{"formula": "orthorhombic Cu5SrP3", "sg": "Cmcm", "xc": "r2SCAN", "G [GPa]": 46, "tensile modulus [GPa]": 120}
{"formula": "orthorhombic VGaSc2O6", "sg": "Ibca", "xc": "r2SCAN+U", "maximum local magnetic moment [μ_B]": 1.52, "saturation magnetic polarisation J_s [T]": 0.00, "magnetic energy difference ΔE = E_other − E_FM (lowest-energy other order) [meV per magnetic atom]": -5}
{"formula": "Zn2SnSiP4", "sg": "I-4", "case": "interstitial Ga", "xc": "a hydrogen-like model (on r2SCAN's band mass)", "remark": "a hydrogen-like estimate", "donor level below the CBM [eV]": 0.04}
{"formula": "hexagonal Au3CsSi2", "sg": "P6/mmm", "xc": "r2SCAN", "total magnetic moment per atom [μB/atom]": 0.00}
{"formula": "monoclinic Nb6C5", "sg": "C2/m", "case": "(1 3 1)-oriented surface", "xc": "r2SCAN", "fluorine adsorption energy calculated with the r²SCAN functional [eV]": -1.384}
{"formula": "ilmenite-type MgGeO3", "sg": "R-3", "xc": "optB86b-vdW", "formation energy [eV per atom]": -2.31, "observed": "MgGeO3 (phase not stated): formation enthalpy = -1208.3 kJ/mol, or -2.5046 eV/atom (298 K)"}
{"formula": "tetragonal SnIn2CdP4", "sg": "I-42m", "xc": "r2SCAN", "atomic volume [A^3/atom]": 25.6}
{"formula": "corundum-type Nb2Mg4O9", "xc": "r2SCAN", "static relative permittivity": 13.2, "observed": "static permittivity = 11 (ceramic, microwave frequency)"}
{"formula": "tetragonal Be3ZnTe4", "sg": "I-42m", "xc": "HSE06", "total magnetic moment per atom [μB/atom]": 0.00}
{"formula": "tetragonal Mo3Si4", "sg": "I4/mmm", "case": "copper dissolved at low concentration", "xc": "r2SCAN", "solution enthalpy ΔH_sol of copper [eV]": 1.14, "heat of solution of copper at its solubility limit [eV]": 1.14, "misfit volume of Cu [Å³]": -0.3, "heat of solution at saturation minus that from the element [eV]": 0.00}
{"formula": "rhombohedral Ti4KN5", "sg": "R-3m", "xc": "r2SCAN", "calculated band gap [eV]": 0.00}
{"formula": "tetragonal Cd2HgMgSe4", "sg": "I-42m", "xc": "DD-r2SCANH with spin-orbit coupling", "E_g^dir − E_g (DD-r2SCANH) [eV]": 0.00}